First-principles data

- AlxGa1−xSb (x = 0.25)/Al0.375Ga0.625As0.375Sb0.625 heterojunction on GaSb(001): HSE06 with spin–orbit coupling hole barrier from Al0.25Ga0.75Sb into Al0.375Ga0.625As0.375Sb0.625 0.137 eV, calculated bandgap of Al0.25Ga0.75Sb 0.880 eV
- β-Al0.25Ga1.75O3/β-In0.25Ga1.75O3 on β-Ga2O3(−201): a dielectric-dependent hybrid with spin–orbit coupling (remark: this method failed a lab check: barrier for holes) hole barrier from β-Al0.25Ga1.75O3 into β-In0.25Ga1.75O3 -0.167 eV
- Zn0.125Cd0.875S0.1875Se0.8125/InAs0.6875P0.0625Sb0.25 heterojunction on GaSb(110): HSE06 with spin–orbit coupling hole barrier from Zn0.125Cd0.875S0.1875Se0.8125 into InAs0.6875P0.0625Sb0.25 -1.16 eV, calculated bandgap of Zn0.125Cd0.875S0.1875Se0.8125 1.43 eV, calculated bandgap of InAs0.6875P0.0625Sb0.25 0.114 eV
- CdxMg1−xSe (x = 0.75)/In0.125Al0.75Ga0.125As0.0625P0.0625Sb0.875 heterojunction on GaSb(110): HSE06 with spin–orbit coupling hole barrier from Cd0.75Mg0.25Se into In0.125Al0.75Ga0.125As0.0625P0.0625Sb0.875 -1.46 eV, calculated bandgap of Cd0.75Mg0.25Se 1.81 eV, calculated bandgap of In0.125Al0.75Ga0.125As0.0625P0.0625Sb0.875 1.37 eV
- β-AlxIn1−xGaO3 (x = 0.5)/β-(AlxIn1−x)2O3 (x = 0.75) heterojunction on β-Al0.5In0.5GaO3(010): a dielectric-dependent hybrid with spin–orbit coupling (remark: this method failed a lab check: barrier for holes) hole barrier from β-Al0.5In0.5GaO3 into β-Al1.5In0.5O3 0.402 eV
- AlxGa1−xN (x = 0.25)/AlN heterojunction on Al0.25Ga0.75N(0001): HSE06 with spin–orbit coupling (remark: this method failed a lab check: barrier for holes) hole barrier from Al0.25Ga0.75N into AlN 0.358 eV
- AlxGa1−xN (x = 0.6875)/AlxGa1−xN (x = 0.1875) heterojunction on GaN(0001): HSE06 with spin–orbit coupling (remark: this method failed a lab check: barrier for holes) hole barrier from Al0.6875Ga0.3125N into Al0.1875Ga0.8125N -0.273 eV
- KTaO3/Sr0.5Pb0.5Zr0.75Ge0.25O3 heterojunction on SrSnO3(001): a dielectric-dependent hybrid with spin–orbit coupling hole barrier from KTaO3 into Sr0.5Pb0.5Zr0.75Ge0.25O3 -0.859 eV, calculated bandgap of KTaO3 3.66 eV, calculated bandgap of Sr0.5Pb0.5Zr0.75Ge0.25O3 4.15 eV
- Ge/In0.3125Ga0.6875As0.5P0.5 heterojunction on Ge(110): HSE06 with spin–orbit coupling hole barrier from Ge into In0.3125Ga0.6875As0.5P0.5 0.703 eV, calculated bandgap of Ge 0.716 eV, calculated bandgap of In0.3125Ga0.6875As0.5P0.5 1.48 eV
- SrxPb1−xHfO3 (x = 0.5)/PbZrO3 heterojunction on PrScO3(001): a dielectric-dependent hybrid with spin–orbit coupling hole barrier from Sr0.5Pb0.5HfO3 into PbZrO3 0.00926 eV, calculated bandgap of Sr0.5Pb0.5HfO3 4.15 eV, calculated bandgap of PbZrO3 3.37 eV
- β-Al0.25In0.25Ga1.5O3/β-AlGaO3 heterojunction on β-Ga2O3(−201): a dielectric-dependent hybrid with spin–orbit coupling (remark: this method failed a lab check: barrier for holes) hole barrier from β-Al0.25In0.25Ga1.5O3 into β-AlGaO3 0.303 eV
- β-(AlxGa1−x)2O3 (x = 0.125)/β-Al0.5In0.25Ga1.25O3 heterojunction on β-Al0.5In0.25Ga1.25O3(001): a dielectric-dependent hybrid with spin–orbit coupling (remark: this method failed a lab check: barrier for holes) hole barrier from β-Al0.25Ga1.75O3 into β-Al0.5In0.25Ga1.25O3 -0.0635 eV
- β-Al0.25In0.25Ga1.5O3/β-Al1.5In0.25Ga0.25O3 heterojunction on β-Al0.25In0.25Ga1.5O3(010): a dielectric-dependent hybrid with spin–orbit coupling (remark: this method failed a lab check: barrier for holes) hole barrier from β-Al0.25In0.25Ga1.5O3 into β-Al1.5In0.25Ga0.25O3 0.196 eV
- Ge/Al0.3125Ga0.6875As0.4375P0.5625 heterojunction on GaAs(110): HSE06 with spin–orbit coupling hole barrier from Ge into Al0.3125Ga0.6875As0.4375P0.5625 0.957 eV, calculated bandgap of Ge 0.711 eV, calculated bandgap of Al0.3125Ga0.6875As0.4375P0.5625 1.94 eV
- β-AlGaO3/β-Ga2O3 heterojunction on β-Al0.75Ga1.25O3(−201): a dielectric-dependent hybrid with spin–orbit coupling (remark: this method failed a lab check: barrier for holes) hole barrier from β-AlGaO3 into β-Ga2O3 -0.206 eV
- Ge/InxAl1−xP (x = 0.0625) heterojunction on In0.25Ga0.75P(110): HSE06 with spin–orbit coupling hole barrier from Ge into In0.0625Al0.9375P 1.79 eV, calculated bandgap of Ge 0.561 eV, calculated bandgap of In0.0625Al0.9375P 2.19 eV